Calculated properties

r2SCAN+rVV10 gives the reaction Si-N + HF → Si-F + H-N of one molecule with one Si-N bond in a-Si$_4$O$_5$N$_2$ (for one 1.84 Å bond chosen to give a low-energy product, with 3 O plus 1 N around the Si under attack and 3 Si around the leaving N, at 110° and 142° to the bond) (remark: this method missed its lab check on reaction energies; a learned potential made the glass) a G(products) − G(reactants) at 25 °C with each gas at 1 bar of -2.33 eV, a G(products) − G(reactants) at 400 °C with each gas at 1 bar of -1.74 eV and a G(products) − G(reactants) at 900 °C with each gas at 1 bar of -0.98 eV. r2SCAN+rVV10 predicts that the reaction Ge-S + HF → Ge-F + H-S of one molecule with one Ge-S bond in amorphous GeS2 (at one 2.25 Å bond picked for a low transition state, with the attacked Ge bonded to 4 S, and the leaving S to 2 Ge at an angle of 104° to the bond) (remark: this method missed its lab check on reaction energies; a learned potential made the glass; other bonds change too; includes a lasting rearrangement of the glass) has a G(products) − G(reactants) at 25 °C with each gas at 1 bar of -0.15 eV, a G(products) − G(reactants) at 400 °C with each gas at 1 bar of 0.42 eV and a G(products) − G(reactants) at 900 °C with each gas at 1 bar of 1.15 eV. r2SCAN+rVV10 predicts that the reaction Si-O + HCl → Si-Cl + H-O of one molecule with one Si-O bond in H-free a-SiO_xC_y with 9 at.% C (cell composition Si$_{42}$C$_{10}$O$_{64}$) (one representative site, d(Si–O) = 1.67 Å, ∠Si–O–Si = 131°, attacked Si bound to 3 O + 1 C, leaving O to 2 Si) (remark: this method missed its lab check on reaction energies; the glass is a bond-switching model) has a G(products) − G(reactants) at 25 °C with each gas at 1 bar of 1.06 eV, a G(products) − G(reactants) at 400 °C with each gas at 1 bar of 1.66 eV and a G(products) − G(reactants) at 900 °C with each gas at 1 bar of 2.43 eV. r2SCAN+rVV10 gives the reaction Si-C + H2 → Si-H + H-C of one molecule with one Si-C bond in a-SiOCN containing 11 at.% H (Si$_{40}$O$_{40}$N$_{18}$C$_{10}$H$_{14}$ cell) (for one 1.98 Å Si–C bond selected for low product energy, attacked Si coordinated by 3 O and 1 C, leaving C by 2 H and 2 Si, at 101°, 102° and 140° to the breaking bond) (remark: this method missed its lab check on reaction energies; the glass is a bond-switching model) a G(products) − G(reactants) at 25 °C with each gas at 1 bar of -1.57 eV, a G(products) − G(reactants) at 400 °C with each gas at 1 bar of -1.13 eV and a G(products) − G(reactants) at 900 °C with each gas at 1 bar of -0.53 eV. r2SCAN+rVV10 predicts that the reaction Si-CH3 + HCl → Si-Cl + CH4 of one molecule with one Si-CH3 bond in organosilicate glass (SiCOH) with one methyl group to each Si (modelled as Si22C22O33H66) (at one 1.84 Å bond picked as typical, with the attacked Si bonded to 3 O and 1 C, and the leaving C to 3 H and 1 Si at angles of 109°, 112° and 112° to the bond) (remark: this method missed its lab check on reaction energies; the glass is a bond-switching model) has a reaction free energy ΔG (T = 25 °C, p = 1 bar for each gas, byproduct desorbed into the gas) of -1.00 eV, a reaction free energy ΔG (T = 400 °C, p = 1 bar for each gas, byproduct desorbed into the gas) of -0.96 eV and a reaction free energy ΔG (T = 900 °C, p = 1 bar for each gas, byproduct desorbed into the gas) of -0.89 eV. r2SCAN+rVV10 predicts that the reaction Si-C + HF → Si-F + H-C of one molecule with one Si-C bond in organosilicate glass (SiCOH) with CH2 as a quarter of its bridges (modelled as Si32C16O48H32) (at one 1.85 Å bond picked for a low transition state, with the attacked Si bonded to 2 O and 2 C, and the leaving C to 2 H and 2 Si at angles of 107°, 108° and 120° to the bond) (remark: this method missed its lab check on reaction energies; the glass is a bond-switching model) has a G(products) − G(reactants) at 25 °C with each gas at 1 bar of -1.09 eV, a G(products) − G(reactants) at 400 °C with each gas at 1 bar of -0.56 eV and a G(products) − G(reactants) at 900 °C with each gas at 1 bar of 0.13 eV. r2SCAN+rVV10 predicts that the reaction Si-OH + H2O → Si-OH + H2O of one molecule with one Si-OH bond in amorphous SiO2 with one OH group to six Si (modelled as Si36O75H6) (at one 1.62 Å bond picked for a low product, with the attacked Si bonded to 4 O, and the leaving O to 1 H and 1 Si at an angle of 116° to the bond) (remark: this method missed its lab check on reaction energies; the glass is a bond-switching model; an exchange, so it measures only a rearrangement of the glass) has a reaction free energy ΔG (T = 25 °C, p = 1 bar for each gas, byproduct desorbed into the gas) of -0.03 eV, a reaction free energy ΔG (T = 400 °C, p = 1 bar for each gas, byproduct desorbed into the gas) of -0.01 eV and a reaction free energy ΔG (T = 900 °C, p = 1 bar for each gas, byproduct desorbed into the gas) of 0.03 eV. r2SCAN+rVV10 predicts that the reaction Si-Si + HF → Si-F + H-Si of one molecule with one Si-Si bond in amorphous SiOₓ with x = 1.75 (modelled as Si40O70) (at one 2.38 Å bond picked as typical, with the attacked Si bonded to 3 O and 1 Si, and the leaving Si to 3 O and 1 Si at angles of 109°, 110° and 117° to the bond) (remark: this method missed its lab check on reaction energies; the glass is a bond-switching model) has a G(products) − G(reactants) at 25 °C with each gas at 1 bar of -0.65 eV, a G(products) − G(reactants) at 400 °C with each gas at 1 bar of -0.04 eV and a G(products) − G(reactants) at 900 °C with each gas at 1 bar of 0.74 eV. r2SCAN+rVV10 gives the reaction Si-H + H2 → Si-H + H2 of one molecule with one Si-H bond in a-SiCN:H (39 at.% H, Si$_{36}$N$_{22}$C$_{28}$H$_{54}$) (for a representative 1.5 Å bond between the Si under attack (bound to 1 H, 1 N, 2 C) and the leaving-group H (bound to 1 Si)) (remark: this method missed its lab check on reaction energies; the glass is a bond-switching model; an exchange, so it measures only a rearrangement of the glass) a reaction free energy ΔG (T = 25 °C, p = 1 bar for each gas, byproduct desorbed into the gas) of 0.00 eV, a reaction free energy ΔG (T = 400 °C, p = 1 bar for each gas, byproduct desorbed into the gas) of 0.00 eV and a reaction free energy ΔG (T = 900 °C, p = 1 bar for each gas, byproduct desorbed into the gas) of 0.00 eV. r2SCAN+rVV10 predicts that the reaction Hf-O + CH3OH → Hf-OCH3 + H-O of one molecule with one Hf-O bond in a-HfO$_2$ (one 2.25 Å bond screened for low product energy, nearest neighbours 6 O for the attacked Hf and 3 Hf for the leaving O, whose remaining bonds lie 106° and 140° from this one) (remark: this method missed its lab check on reaction energies; a learned potential made the glass; other bonds change too; the search is unsure in glasses with a metal; the molecule splits at another bond first; the attacked bond doesn't fully break) has a G(products) − G(reactants) at 25 °C with each gas at 1 bar of 0.33 eV, a G(products) − G(reactants) at 400 °C with each gas at 1 bar of 1.10 eV and a G(products) − G(reactants) at 900 °C with each gas at 1 bar of 2.06 eV. r2SCAN+rVV10 predicts that the reaction Ga-O + H2O → Ga-OH + H-O of one molecule with one Ga-O bond in a-Ga$_2$O$_3$ (for one 1.93 Å Ga–O bond chosen for its low-energy transition state, attacked Ga coordinated by 4 O, leaving O by 3 Ga, Ga–O–Ga angles 93° and 137° to that bond) (remark: this method missed its lab check on reaction energies; a learned potential made the glass; other bonds change too; the search is unsure in glasses with a metal; the molecule falls apart with no barrier) has a G(products) − G(reactants) at 25 °C with each gas at 1 bar of -0.44 eV, a G(products) − G(reactants) at 400 °C with each gas at 1 bar of 0.22 eV and a G(products) − G(reactants) at 900 °C with each gas at 1 bar of 1.09 eV. r2SCAN+rVV10 gives the reaction P-O + NH3 → P-NH2 + H-O of one molecule with one P-O bond in phosphosilicate glass (PSG) with P:Si = 1:8 (Si$_{32}$P$_4$O$_{74}$ model) (one typical site, d(P–O) = 1.55 Å, ∠P–O–Si = 147°, attacked P coordination 4 O, leaving O coordination 1 P + 1 Si) (remark: this method missed its lab check on reaction energies; the glass is a bond-switching model) a G(products) − G(reactants) at 25 °C with each gas at 1 bar of 1.11 eV, a G(products) − G(reactants) at 400 °C with each gas at 1 bar of 1.75 eV and a G(products) − G(reactants) at 900 °C with each gas at 1 bar of 2.54 eV.